First-principles data

intermetallic YbAg2 (Imma)
functional: r²SCAN
ε2^inter(3 eV): 3.9
ε2^inter(5 eV): 4.2